Calculated properties

SrCaNi$_2$H$_6$ in Fm$\bar{3}$m, (331) face, nonmagnetic calculation by DFT (r2SCAN) → surface energy per unit area 0.91 J m-2
Cu$_2$SiTe$_3$ in Cc, (010) face by DFT (r2SCAN) → surface energy per unit area 0.39 J m-2
Sr$_6$CoAl$_2$Ta$_3$O$_{18}$ in Immm, (011) face, nonmagnetic calculation by r2SCAN+rVV10 → surface energy per unit area 1.69 J m-2
SmNiH$_4$ in Cmcm, (111) face, nonmagnetic calculation by DFT (r2SCAN) → surface energy per unit area 0.91 J m-2
LiTiWCo$_2$As$_3$ in P3m1, (10$\bar{1}$3) face, nonmagnetic calculation by DFT (r2SCAN) (remark: may be polar) → surface energy per unit area 1.42 J m-2
MgGa$_2$N$_2$ in P3m1, (01$\bar{1}$2) face by DFT (r2SCAN) → surface energy per unit area 1.21 J m-2
RuSb$_2$O$_6$ in P4$_2$/mnm, (110) face by DFT (r2SCAN) → surface energy per unit area 0.52 J m-2
TiNbRu$_4$Ga$_2$ in P4/mmm, (100) face by DFT (PBEsol) → surface energy per unit area 2.49 J m-2
Ti2InP in P63/mmc, (10-12) surface by DFT (r2SCAN) → surface energy per unit area 1.36 J m-2
nitrogen trifluoride in R3c, (11$\bar{2}$6) face by r2SCAN+rVV10 → surface energy per unit area 0.07 J m-2
WSiO$_5$ in Pnma, (001) face by DFT (r2SCAN) → surface energy per unit area 1.15 J m-2
MgGeSb$_2$ in I$\bar{4}$2d, (112) face by DFT (r2SCAN) → surface energy per unit area 0.49 J m-2
TaNbC2 in P63/mmc, (10-12) surface by DFT (r2SCAN) → surface energy per unit area 2.60 J m-2
Li$_6$BeO$_4$ in P6$_3$mc, (10$\bar{1}$0) face by DFT (r2SCAN) → surface energy per unit area 0.79 J m-2
BiMo$_3$Te$_3$ in Imma, (101) face by r2SCAN+rVV10 → surface energy per unit area 0.30 J m-2
Zn$_8$CrSn$_3$O$_2$N$_{10}$ in Pc, (110) face, nonmagnetic calculation by DFT (r2SCAN) (remark: may be polar) → surface energy per unit area 1.32 J m-2
Ti2VTc in Fm-3m, (110) surface by DFT (r2SCAN) → surface energy per unit area 2.34 J m-2
Pt$_3$Bi$_2$S$_2$ in I2$_1$3, (110) face by DFT (r2SCAN) → surface energy per unit area 0.62 J m-2
YTa2O6 in Pmc21, (011) surface by DFT (r2SCAN) → surface energy per unit area 1.10 J m-2
CdGa$_2$GeAs$_4$ in Pmn2$_1$, (010) face by r2SCAN+rVV10 → surface energy per unit area 0.70 J m-2
Sr$_4$Bi$_2$O in I4/mmm, (001) face by DFT (r2SCAN) → surface energy per unit area 0.39 J m-2
V$_4$N$_5$ in P6$_3$/mmc, (0001) face by DFT (PBEsol) → surface energy per unit area 2.43 J m-2
Tl$_2$TiTa$_2$WO$_{11}$ in C2/c, (100) face by DFT (r2SCAN) (remark: perhaps lowered by a distortion) → surface energy per unit area 0.74 J m-2
Fe$_3$Cu$_3$Zn$_2$ in P4/mmm, (104) face by DFT (r2SCAN) → surface energy per unit area 1.80 J m-2
TaIrGe in F-43m, (311) surface by DFT (r2SCAN) (remark: may be polar) → surface energy per unit area 2.78 J m-2
TlBiTe2 in P63/mmc, (0001) surface by r2SCAN+rVV10 → surface energy per unit area 0.31 J m-2
AgTiO(AsO$_4$) in Pna2$_1$, (001) face by r2SCAN+rVV10 (remark: may be polar) → surface energy per unit area 1.06 J m-2
TlBa2NbO6 in R-3, (11-20) surface by DFT (r2SCAN) → surface energy per unit area 1.02 J m-2
W$_3$Ge in Pm$\bar{3}$n, (100) face by DFT (r2SCAN) → surface energy per unit area 2.51 J m-2
Sc$_7$As$_5$Te$_2$ in R$\bar{3}$m, (01$\bar{1}$5) face by DFT (PBEsol) → surface energy per unit area 1.04 J m-2
ZnSc$_9$N$_{10}$ in P4/m, (310) face by DFT (r2SCAN) → surface energy per unit area 1.27 J m-2
SrAs2 in P21/c, (021) surface by r2SCAN+rVV10 (remark: may be polar) → surface energy per unit area 0.75 J m-2